Calculated properties

At the a mean-field microkinetic model on r2SCAN+rVV10//rev-vdW-DF2 (worse than guessing on published processes) level, thermal ALD of Rh on Rh(111) from Rh(acac)(CO)2, then chd (doses: 10 Pa for 2 s then 100 Pa for 10 s, with 5 s purges, acac: acetylacetonate, chd: 1,3-cyclohexadiene) (remark: this model missed its lab check; the model has no sink for the precursor's carbon, so any that stays limits growth; the slab's lower magnetic state isn't used; no growth of Rh, with solid C favoured; that may be false, as this functional puts deposition too far uphill) shows a net Rh growth per cycle (100 °C) of 0.00 atoms/nm².